Calculated properties

- monoclinic HfSnSi4O12 in C2/c, #15: DFT (r2SCAN) mass per unit volume 4.33 g cm⁻³, signed distance to the hull of all other phases (positive above) 71 meV/atom, E_coh per atom 6.37 eV/atom
- Rh3CuAl2 in P-3m1: DFT (r2SCAN) mass per unit volume 9.08 g cm⁻³, signed distance to the hull of all other phases (positive above) 5 meV/atom, E_coh per atom 5.37 eV/atom, D(EF) 0.44 per eV per atom
- cubic cesium potassium molybdenum bromide Cs2KMoBr6 in Fm-3m, #225: r2SCAN+U+rVV10 mass per unit volume 4.04 g cm⁻³, signed distance to the hull of all other phases (positive above) 15 meV/atom
- cubic intermetallic Pt2HfIn in Fm-3m, #225: DFT (r2SCAN) mass per unit volume 15.92 g cm⁻³, signed distance to the hull of all other phases (positive above) 75 meV/atom, E_coh per atom 5.93 eV/atom, D(EF) 0.47 per eV per atom